DFT results

Si(100)-(2×1), with one NH2 and one H on each dimer, and every NH2 on the same side of the row, reacted ClF3 (split into Cl (on Si) and 3 × F (on Si)), coverage 0.85 per nm² | r2SCAN on r2SCAN+rVV10 geometries (remark: other products may be lower) | shift of the vacuum level by the adsorbate (relative to the adsorbate-free surface): 0.29 eV
a rearranged form of bare β-Ga2O3(010), after replacing 7.3 O per nm² by 2 F each, 1.37 nm² cell | r2SCAN+rVV10 (remark: a rebuilt layer, which a real surface needn't reach; from a provisional projection) | mean F-Ga ICOHP (added F bonded to 2 Ga): -4.64 eV | mean F-Ga bond order ICOBI (added F bonded to 2 Ga): 0.39